Computed values

Q: What does RPBE on r²SCAN geometries give for dissolved Sc in NiSi2 (space group Fm-3m) (rich limits set by the pure elements or spontaneous vacancies, ignoring other compounds) (remark: the same calculation in r2SCAN missed its lab check; this route is in doubt)?
A: The equilibrium activation energy Q for diffusion via Ni vacancies in the Ni-rich limit, measured from its lowest-energy site is 7.52 eV and the activation energy for Ni-vacancy-mediated diffusion at equilibrium under Si-rich conditions, referenced to the most stable site is 5.17 eV.

Task: estimate the RPBE on r²SCAN geometries result for Ca dissolved in NiAl (space group Pm-3m, #221) (rich limits set by the pure elements or spontaneous vacancies, ignoring other compounds) (remark: the same calculation in r2SCAN missed its lab check; may not be converged with the cell's size; this route is in doubt).
Answer: equilibrium activation energy Q for diffusion via Ni vacancies in the Ni-rich limit, measured from its lowest-energy site 5.78 eV and activation energy for Ni-vacancy-mediated diffusion at equilibrium under Al-rich conditions, referenced to the most stable site 2.65 eV

Task: estimate the r²SCAN result for dissolved Pt in Ni3Si (space group Pm-3m) (rich limits set by the pure elements or spontaneous vacancies, ignoring other compounds) (remark: this method missed its lab check; this route is in doubt).
Answer: equilibrium activation energy Q for diffusion via Ni vacancies in the Ni-rich limit, measured from its lowest-energy site 2.57 eV and activation energy for Ni-vacancy-mediated diffusion at equilibrium under Si-rich conditions, referenced to the most stable site 1.99 eV